{"formula": "a-InGaZnO (In:Ga:Zn = 1:3:6)", "case": "In atom (with a share of the trapped electrons; neighbours O at 2.09, 2.18, 2.32, 2.57 and 2.61 Å; nearest metal Zn at 2.78 Å; 1.91 Å from the defect) at an O vacancy (charge 0; the missing O was bonded to 1 In and 2 Zn; nearest metals Zn at 1.6 Å, Zn at 1.7 Å, In at 1.9 Å, Zn at 3.0 Å and Zn at 3.0 Å)", "xc": "HSE06 on r²SCAN geometries", "remark": "such values missed their lab check, which had only other elements; a learned potential made the glass", "indium-115 quadrupolar coupling C_Q [MHz]": -334, "EFG asymmetry parameter η": 0.42}
{"formula": "β-Si3N4", "sg": "P63/m", "case": "vanadium (V, which isn't a vacancy) on Si's site, net spin 0 μB at charge +1 and 1 μB at charge 0", "xc": "HISS", "remark": "such values missed their lab check", "E_em^vert (e⁻ capture, initial q = +1) [eV]": 4.67, "optical ionization energy (vertical) for electron detrapping from charge 0 [eV]": 6.25, "vertical optical emission energy, defect to valence band, charge 0 before capture [eV]": 0.37, "vertical valence-band-to-defect transition energy, initial charge +1 [eV]": 1.95}
{"formula": "clean W(110)", "case": "reaction [C4H11O3P]* + Ru(tmm)(CO)3 → [C4H11O3P]Ru(tmm)(CO)2* + CO (Ru(tmm)(CO)3 = tricarbonyl(trimethylenemethane)ruthenium) at a full inhibitor layer of butylphosphonic acid (bound by BuPO3H2 → PC4H10O3* + ½ H2; 5.4 per nm²), slab cell with a surface area of 1.48 nm²", "xc": "rev-vdW-DF2//r²SCAN+rVV10", "remark": "not checked against measurements; from a constrained structure, not a true saddle", "ΔE_TS (vs. separated reactants) [eV]": 6.47, "reaction barrier from the adsorbed state [eV]": 6.84}
{"formula": "a bilayer of H-MoSTe (Te-Mo-S from the bottom) on MoSe2 in AbA CbC stacking", "case": "sites lettered from the bottom, anions in capitals, strained to a common lattice", "xc": "optB86b-vdW", "remark": "not checked against measurements", "valence band edge referenced to the upper vacuum level [eV]": -6.130, "CBM energy referenced to the top-surface vacuum level [eV]": -5.352}